Task: estimate the r2SCAN+rVV10//rev-vdW-DF2 result for the reaction Rh(acac)(CO)2* + O* → Rh(CO)2* + CH3C(O)2CHC(CH3)O* on Rh(100) (acac: acetylacetonate) (remark: the same calculation in rev-vdW-DF2 missed its lab check; only an estimate, as no saddle converged).
Answer: activation barrier from the separately adsorbed reactants 2.79 eV